Computed values

| formula | symmetry | case | functional | remark | result |
|---|---|---|---|---|---|
| CuPt-type GaAs0.5Sb0.5 | - | - | PBE | - | lowest ω_opt(Γ) (< 0 if imaginary) 49.72 cm⁻¹ |
| CHfN2Ti2 | P3m1 | under biaxial strain of -1.2% in the (0001) plane | PBEsol | - | strain along the (0001) plane normal 0.807 % |
| HfO6PbSnTi | F-43m | 3 GPa | HSE03 | doubtful: the step to a band edge, which was taken from another method's bands, may not hold here | calculated energy gap 3.22 eV |
| ruthenium cobalt nickel germanide (RuCoNiGe6) | C2/c | - | PBE | - | cell volume per atom 16.2 A^3/atom |
| CMoSZr | P-6m2 | - | MACE-MPA-0 (machine-learned potential) | - | cell volume per atom 14.0 A^3/atom |
| Sc2YAlO6 | R3 | - | MACE-MPA-0 (machine-learned potential) | - | stiffness matrix element C44 77.44 GPa; polycrystalline Poisson's ratio ν (Hill average) 0.301; polycrystalline P-wave velocity 8.003 km/s; transverse wave speed c_T in a polycrystalline solid 4.269 km/s; Debye temperature derived from elastic moduli 623.4 K |
| intermetallic Ni3Ga2Sn2 | Cm | - | r2SCAN+rVV10 | - | density of states within about 0.2 eV of the Fermi energy 0.455 states/eV per atom |
| intermetallic BaCu | P63/mmc | (11-20) plane strained biaxially by +3.6%, remaining dimensions unchanged | PBE | - | density of states within about 0.2 eV of the Fermi energy 0.718 states/eV per atom; strain energy 10.51 meV atom⁻¹; average in-plane stress (tensile positive) 1.171 GPa |
| Co3NiSi8 | C2/m | +3% biaxial strain in the (100) plane | PBEsol | - | cell volume per atom 13.1 A^3/atom |
| cerium ruthenium aluminum oxide (Ce2RuAlO6) | P4/mmm | 2.5 GPa | PET-OMat-S (machine-learned potential) | - | cell volume per atom 11.4 A^3/atom |
| intermetallic RhCuAl4 | I422 | uniaxial strain ε = +1.2% along [001] | PBEsol | - | average strain perpendicular to the loading direction -0.335 % |
| Zr2Rh | I4/mcm | -2.25% biaxial strain in the (001) plane, other dimensions held | PBEsol | - | density of states within about 0.2 eV of the Fermi energy 1.254 states/eV per atom; strain energy 21.27 meV atom⁻¹; average in-plane stress (tensile positive) -8.414 GPa |
| antimony(III) sulfide (Sb2S3) | Pnma | +1.5% uniaxial deformation along [010], cell otherwise fixed | PBE+D3(BJ) | - | strain energy 1.555 meV atom⁻¹; tension-positive uniaxial stress 1.398 GPa |
| ordered CoBr1.5I0.5 | P-6m2 | - | SevenNet-0 (machine-learned potential) | - | lowest ω_opt(Γ) (< 0 if imaginary) -33.09 cm⁻¹ |
| gallium aluminum oxide (GaAlO3) | R3c | under biaxial strain of -1% in the (0001) plane | PBE+D3 | - | hole eff. mass (directional harmonic avg.) 1.481 m_0 |
| PtS2Se2Zr | P2/m | - | PBE+D3(BJ) | - | lowest ω_opt(Γ) (< 0 if imaginary) -124.7 cm⁻¹ |